Within HISS, an O vacancy with added N near the interface of amorphous SiO2 on amorphous InGaZnO4 (0.8 Å into the amorphous InGaZnO4 from interface 1) (remark: one site in one model; includes a wider rearrangement of the stack; the same calculation in HSE06 missed its lab check) is found to have a +3/0 CTL referenced to the VBM of amorphous InGaZnO4 of 2.54 eV.